DFT results

We ran PBE on tetragonal Ge3C (P-4m2) and found that its lowest optical-branch frequency at the BZ center (negative for an imaginary mode) is 99.67 cm-1.